formula & space group & case & theory & remark & result \\
\hline
Hf3ZrSb2As2 & P3m1 & - & r2SCAN & - & D(E) averaged from about 0.4 eV below to about 0.4 eV above EF 0.272 states/eV per atom \\
Ag1 F6 Hf1 & I4/mmm & - & r2SCAN & - & D(E) averaged from about 0.4 eV below to about 0.4 eV above EF 0.533 states/eV per atom \\
In2B4PSb5 & P3m1 & -0.75% biaxial strain in the (0001) plane & HSE06 & - & D(E) averaged from about 0.4 eV below to about 0.4 eV above EF 0.254 states/eV per atom \\
Ru1 Ti3 Zn2 & P4/mmm & - & r2SCAN & - & D(E) averaged from about 0.4 eV below to about 0.4 eV above EF 0.552 states/eV per atom \\
Ca5Ir3S12 & P-62m & -0.8% uniaxial strain along [1-100] & HSE06 & - & D(E) averaged from about 0.4 eV below to about 0.4 eV above EF 0.421 states/eV per atom \\
Bi1 Sb1 Sc8 Te6 & Fmm2 & - & r2SCAN & - & D(E) averaged from about 0.4 eV below to about 0.4 eV above EF 0.602 states/eV per atom \\
TaNb2Ni2Al7 & Cm & +1.5% uniaxial strain along [010] & PBEsol & - & D(E) averaged from about 0.4 eV below to about 0.4 eV above EF 0.622 states/eV per atom; E(ε) − E(0) 2.469 meV atom⁻¹; applied uniaxial stress (σ > 0 for tension) 3.627 GPa \\
Co2 Cu7 Sn3 & P3m1 & - & TM & - & D(E) averaged from about 0.4 eV below to about 0.4 eV above EF 0.506 states/eV per atom; DOS spin polarization near EF -33.03 %; largest on-site spin moment 0.918 Bohr magnetons \\
Au5 Fe3 & P2/m & - & LDA & not the ground state & D(E) averaged from about 0.4 eV below to about 0.4 eV above EF 1.273 states/eV per atom; largest on-site spin moment 2.954 Bohr magnetons \\
beta-manganese monoboride & - & - & PBEsol & - & D(E) averaged from about 0.4 eV below to about 0.4 eV above EF 0.701 states/eV per atom \\
ordered Ru2Si0.5Ge0.5 & Pmc21 & - & HSEsol & - & D(E) averaged from about 0.4 eV below to about 0.4 eV above EF 0.520 states/eV per atom \\
Au2 Co1 In1 Pd1 & P3m1 & +2% axial strain along [0001] at fixed cross-section & PBEsol & - & D(E) averaged from about 0.4 eV below to about 0.4 eV above EF 0.945 states/eV per atom; largest on-site spin moment 1.891 Bohr magnetons; E(ε) − E(0) 4.558 meV atom⁻¹; applied uniaxial stress (σ > 0 for tension) 3.943 GPa \\
Mn1 Nb1 Ni2 & I4/mmm & 120° spin spiral & PBEsol & - & D(E) averaged from about 0.4 eV below to about 0.4 eV above EF 0.994 states/eV per atom; largest on-site spin moment 1.823 Bohr magnetons; E − E(FM start) 125.8 meV per Mn atom \\
Fe2 S6 Te1 & P42/mnm & pressurized to 15 GPa & PBEsol & - & D(E) averaged from about 0.4 eV below to about 0.4 eV above EF 0.637 states/eV per atom; DOS spin polarization near EF -11.10 %; largest on-site spin moment 0.909 Bohr magnetons \\
V3Si & I-42m & - & PBEsol & - & D(E) averaged from about 0.4 eV below to about 0.4 eV above EF 0.875 states/eV per atom \\
Al5 Co3 Ge1 Mn3 & Cmm2 & - & r2SCAN & - & D(E) averaged from about 0.4 eV below to about 0.4 eV above EF 0.385 states/eV per atom; DOS spin polarization near EF -20.13 %; largest on-site spin moment 3.088 Bohr magnetons \\
Co1 Si1 Ta1 & P-42m & - & PBEsol & - & D(E) averaged from about 0.4 eV below to about 0.4 eV above EF 0.434 states/eV per atom; energy relative to the F-43m ordering 342.9 meV atom⁻¹ \\
Ba1 Se3 Y2 & P-3m1 & ordering with P3m1 symmetry, 33% of pairs unlike & PBEsol & - & D(E) averaged from about 0.4 eV below to about 0.4 eV above EF 0.425 states/eV per atom; energy relative to the C2/m ordering 0.000 meV atom⁻¹ \\
Fe2 Pd1 Pt1 Te8 & C2/m & +2% (001) biaxial strain, out-of-plane dimension fixed & v2-sregTM & - & D(E) averaged from about 0.4 eV below to about 0.4 eV above EF 0.530 states/eV per atom; DOS spin polarization near EF -27.89 %; largest on-site spin moment 1.209 Bohr magnetons \\
MgMnSn & P4/nmm & no spin & PBEsol & - & D(E) averaged from about 0.4 eV below to about 0.4 eV above EF 1.332 states/eV per atom; energy relative to the FM-initialized state 481.0 meV per Mn atom \\
C12H8Br2AuN4 & P-1 & at 2.5 GPa & r2SCAN+D4 & doubtful: the average over energy may be far from the value at the Fermi level itself, and can even change the other way & D(E) averaged from about 0.4 eV below to about 0.4 eV above EF 0.104 states/eV per atom \\
RuCoPbO6 & P-31c & - & r2SCAN-L & - & D(E) averaged from about 0.4 eV below to about 0.4 eV above EF 0.459 states/eV per atom; DOS spin polarization near EF 39.19 %; largest on-site spin moment 0.956 Bohr magnetons \\
InGeTe2 & R-3m & - & BEEF-vdW & - & D(E) averaged from about 0.4 eV below to about 0.4 eV above EF 0.401 states/eV per atom \\
In1 Ni12 Si3 & P4/mmm & - & optB86b-vdW & - & D(E) averaged from about 0.4 eV below to about 0.4 eV above EF 0.827 states/eV per atom \\
Ca1 La3 Pt2 Si2 & P1 & - & HSE06 & - & D(E) averaged from about 0.4 eV below to about 0.4 eV above EF 0.569 states/eV per atom \\
Ca7 O2 Sb3 & I4/mmm & - & HISS & - & D(E) averaged from about 0.4 eV below to about 0.4 eV above EF 0.296 states/eV per atom \\
Ni9 Sc1 Y2 & R-3m & - & PBEsol & - & D(E) averaged from about 0.4 eV below to about 0.4 eV above EF 0.998 states/eV per atom; DOS spin polarization near EF -4.82 %; largest on-site spin moment 0.071 Bohr magnetons \\
Al1 Au8 Zn2 & C2/m & -2% isotropic strain within the (100) plane & PBEsol & - & D(E) averaged from about 0.4 eV below to about 0.4 eV above EF 0.273 states/eV per atom; E(ε) − E(0) 4.140 meV atom⁻¹; mean in-plane stress σ∥ (positive = tensile) -2.132 GPa \\
CaGaGe & P63/mmc & - & r2SCAN & - & D(E) averaged from about 0.4 eV below to about 0.4 eV above EF 0.224 states/eV per atom \\
S5 Ta1 W1 & C2/c & - & mBEEF & - & D(E) averaged from about 0.4 eV below to about 0.4 eV above EF 0.494 states/eV per atom \\
ScMo2B6 & P6/mmm & - & r2SCAN & - & D(E) averaged from about 0.4 eV below to about 0.4 eV above EF 0.395 states/eV per atom; G_VRH 197.5 GPa; VRH-averaged elastic modulus E 477.6 GPa; C11 597.4 GPa; C12 103.3 GPa; C13 176.4 GPa \\
lutetium dodecaboride (LuB12) & Fm-3m & using the NpB12 cell parameters & HISS & - & D(E) averaged from about 0.4 eV below to about 0.4 eV above EF 0.062 states/eV per atom \\